TaW3 (space group Cmcm, orthorhombic) by BEEF-vdW -> ΔEf -0.08 eV atom⁻¹
Ca2Cu4Te3Se (space group Cm), at 3 GPa by SevenNet-l3i5 (machine-learned potential) (remark: without LO-TO splitting) -> maximum zone-center phonon frequency (no LO-TO splitting) 210 cm-1
Sn3GeO8 (space group Immm, orthorhombic) by r²SCAN+D3(BJ) (remark: doubtful: it includes the strain energy of another functional's geometry) -> energy relative to the composition-weighted average of GeO2 and SnO2 in their P42/mnm forms 34.94 meV per atom
Y2Se2Te (space group P-3m1, trigonal) by r²SCAN-L -> conduction-band effective mass 0.46 mₑ
TiCuAl4 (space group I4/mmm, tetragonal) by PET-MAD-S 1.6 (machine-learned potential) (remark: without LO-TO splitting) -> maximum zone-center phonon frequency (no LO-TO splitting) 382 cm-1
RuGaGe (space group F-43m, cubic) by r²SCAN -> calculated density 8.078 g/cm³, average nearest-neighbor distance 2.533 Å, lattice parameter along the a axis 5.849 Å, avg. NN distance at the Ru site (8 neighbors) 2.533 Å
Ru3CuAl2 (space group P3m1, trigonal), fixed Ag3CuAl2 cell by HSE12s+SOC -> density of states within about 0.2 eV of the Fermi energy 0.661 states/eV per atom
ReMoSSe3 (space group P3m1) by PBEsol+SOC -> density of states within about 0.2 eV of the Fermi energy 0.568 states/eV per atom
ZrTiOSe (space group P-6m2, hexagonal) by r²SCAN -> calculated density 6.589 g/cm³, average nearest-neighbor distance 2.338 Å, lattice parameter along the a axis 3.424 Å, lattice parameter c 11.62 Å, avg. NN distance at the O site (6 neighbors) 2.235 Å
GaAlB2N4 (space group R3m, rhombohedral), +2% (0001) biaxial strain, out-of-plane dimension fixed by r²SCAN -> strain energy Es 11.58 meV per atom, average in-plane stress (σxx + σyy)/2 (tensile > 0) 11.11 GPa
CsRbMg2P2 (space group P4mm, tetragonal) by r²SCAN -> lattice parameter along the a axis 4.501 Å, lattice parameter c 8.312 Å, calculated density 3.244 g/cm³, average nearest-neighbor distance 2.939 Å
half-Heusler TiIrAs, +1% (001) biaxial strain, out-of-plane dimension fixed by LDA -> strain energy Es 3.508 meV per atom, average in-plane stress (σxx + σyy)/2 (tensile > 0) 4.038 GPa
ZrSeTe (space group P3m1, trigonal) by LDA -> density of states within about 0.4 eV of the Fermi energy 0.314 states/eV per atom
Li2ZnSiTe4 (space group I-42m, tetragonal) by PET-OMAD-S (machine-learned potential) (remark: without LO-TO splitting) -> maximum zone-center phonon frequency (no LO-TO splitting) 373 cm-1
NbIrCo (space group P6_3/mmc, hexagonal), +1.2% strain applied along the [11-20] axis by HSE (remark: without LO-TO splitting) -> maximum zone-center phonon frequency (no LO-TO splitting) 243 cm-1
SrBaO4 (space group C2/m, monoclinic) by r²SCAN -> lowest zone-center optical phonon frequency (negative if imaginary) 84.74 cm-1, ⟨ε∞⟩ 3.250, directionally averaged long-wavelength refractive index 1.803